- orthorhombic Hf0.5Zr0.5O2 slab between the (111) surfaces of two TiN electrodes, with a further 5.6 O atoms per square nanometre, Ti atom (bonded to 3 N at 2.06 to 2.14 Å, 1 C at 2.08 Å and 2 O at 2.14 to 2.23 Å; bonded to the added C; in the electrode's outer plane that the polarization points towards) at interstitial C (1.4 Å outside the electrode's outer plane that the polarization points towards) in a stack: r²SCAN (remark: one small model of the interface; the oxide has a head-to-head domain wall; includes a wider rearrangement of the stack) Ti Bader charge (ground state) 1.77 e
- Ir(111) surface with a 1/4 ML (2×2) oxygen overlayer in fcc hollow sites, surface Ir atom (bonded to 9 Ir, and to S of the adsorbate; 1.2 Å below the adsorbate-free surface's top heavy atom) beside intact adsorbed COS, adsorbed at a surface density of 0.98 × 10¹⁴ per cm²: PBEsol ΔSCF on r2SCAN+rVV10 geometries (remark: its lab check passed, but had no case like this; at best metastable, as a reacted form is lower) EB(Ir 4f7/2) (EF = 0, calibrated to one experimental line) 60.49 eV, Ir 4f7/2 binding energy shift relative to the substrate peak -0.32 eV
- an isolated pair of neutral Rb and Tc atoms, lowest electronic state found, classical scattering by the repulsive part of the potential, by centre-of-mass energy: scalar-relativistic LDA (remark: not checked against measurements) diffusion cross section at 100 eV 4.71 Å², diffusion cross section at 300 eV 3.02 Å², diffusion cross section at 1000 eV 1.65 Å², diffusion cross section at 3000 eV 0.860 Å²
- YNi4Si in Cmmm, with the a axis shorter than b: RPBE + Boltzmann transport (remark: the same calculation in r2SCAN missed its lab check) a-axis phonon-limited resistivity at 373 K 27.6 μΩ·cm, b-axis phonon-limited resistivity at 373 K 17.0 μΩ·cm, ρph along the c axis at 373 K 21.3 μΩ·cm, direction-averaged phonon-limited resistivity at 373 K 21.2 μΩ·cm